Computed values

With MS2, we obtain for the (11-20) surface of AlB2-type VB2 (space group P6/mmm) (7.5 Å film) a density of states within about 0.2 eV of the Fermi level of 0.334 states/eV per atom. Calculations on a (110)-oriented NiCu surface (space group C2/m, monoclinic) (7.1-Å-thick slab) with WC yield a density of states within about 0.2 eV of the Fermi level of 1.212 states/eV per atom, a spin polarisation near the Fermi level of -68.50 % and a largest spin moment on one atom of 0.573 μB. Calculations on the (100) surface of LaIrSi3 (space group I4mm) (6.4 Å film) with r2SCAN+rVV10 yield a density of states within about 0.2 eV of the Fermi level of 0.353 states/eV per atom. With GGA-PBEsol, we obtain for a (110)-oriented PtNi3Al4 surface (space group P4/mmm, tetragonal) (8.2-Å-thick slab) a density of states within about 0.2 eV of the Fermi level of 0.434 states/eV per atom. Calculations on a (010)-oriented IrPtSi2 surface (space group P2_1/m, monoclinic) (7.1-Å-thick slab) with optB88-vdW yield a density of states within about 0.2 eV of the Fermi level of 0.456 states/eV per atom. Calculations on a (110)-oriented rocksalt zirconium nitride surface (6.5-Å-thick slab) with GGA-PBEsol yield a density of states within about 0.2 eV of the Fermi level of 0.488 states/eV per atom. Calculations on SrMgScCd (space group P4mm) with LDA yield a density of states within about 0.2 eV of the Fermi level of 0.966 states/eV per atom and a mean Fermi velocity of 2.884 10⁵ m/s. Calculations on a (110)-oriented L10 NiPd surface (5.7-Å-thick slab) with r²SCAN yield a density of states within about 0.2 eV of the Fermi level of 1.183 states/eV per atom, a spin polarisation near the Fermi level of -77.51 % and a largest spin moment on one atom of 1.059 μB. Calculations on a (100)-oriented YCuAs2 surface (space group P4/nmm, tetragonal) (7.7-Å-thick slab) with r²SCAN yield a density of states within about 0.2 eV of the Fermi level of 0.165 states/eV per atom. With GGA-PBE, we obtain for TaGeSi (space group C2, monoclinic) a density of states within about 0.2 eV of the Fermi level of 0.389 states/eV per atom. Calculations on a (10-11) film of Te (about 15 Å thick, with S for the outermost Te) with GGA-PBEsol yield a density of states within about 0.2 eV of the Fermi level of 0.435 states/eV per atom. Calculations on a (100)-oriented Nb2V2CN3 surface (space group Imm2, orthorhombic) (4.3-Å-thick slab) with GGA-PBEsol yield a density of states within about 0.2 eV of the Fermi level of 0.948 states/eV per atom.